compound & symmetry & system & functional & result \\
\hline
NbMoS$_{4}$ & R3m, rhombohedral & shear strain of +4.5% between the [11$\bar{2}$0] and [1$\bar{1}$00] directions & EV93 & mean density of states in a window of roughly ±0.2 eV centred on E$_{F}$ 0.443 states/eV per atom \\
BaPbTa$_{2}$O$_{6}$ & P4/mmm, tetragonal & - & PBEsol & mean density of states in a window of roughly ±0.2 eV centred on E$_{F}$ 0.336 states/eV per atom \\
VBr$_{2}$Cl & Ama2, orthorhombic & in the TiBr$_{2}$Cl lattice & rVV10 & mean density of states in a window of roughly ±0.2 eV centred on E$_{F}$ 0.789 states/eV per atom; spin polarization near the Fermi level 91.29 %; maximum local spin moment 1.798 μ_B \\
rock-salt HgO & Fm-3m & - & AM05 & mean density of states in a window of roughly ±0.2 eV centred on E$_{F}$ 0.392 states/eV per atom; Fermi velocity averaged over the Fermi surface 3.272 10⁵ m/s \\
Lu$_{6}$PdIn$_{2}$ & P$\bar{6}$2m, hexagonal & in the Y$_{6}$PdIn$_{2}$ lattice & PBEsol & mean density of states in a window of roughly ±0.2 eV centred on E$_{F}$ 1.264 states/eV per atom \\
HfTiVS$_{6}$ & P3m1, trigonal & in the HfTiVSe$_{6}$ lattice & LDA & mean density of states in a window of roughly ±0.2 eV centred on E$_{F}$ 0.339 states/eV per atom; spin polarization near the Fermi level 83.91 %; maximum local spin moment 1.077 μ_B \\
PtRuGeSi & Pm & - & PBEsol & mean density of states in a window of roughly ±0.2 eV centred on E$_{F}$ 0.146 states/eV per atom \\
MoCu$_{5}$ & P$\bar{6}$2m, hexagonal & in the MoPd$_{5}$ lattice & MS-B86bl & mean density of states in a window of roughly ±0.2 eV centred on E$_{F}$ 0.650 states/eV per atom \\